Calculated properties

Compound & System & Theory & Remark & Ground-state intrinsic atomic orbital charge q$_{IAO}$ of Ge [e] \\
\hline
model structure 2 for the GeO$_{2}$-on-Ge(001) system & Ge atom (bonded to 3 Ge at 2.46 to 2.51 Å; 0.0 Å from the defect's centre; 2.0 Å into the Ge from the interface) at a Ge dangling bond (backed by three Ge) (charge -1; 2.0 Å into the Ge from the interface) in a stack & HSE & one small model of the interface & -0.16 \\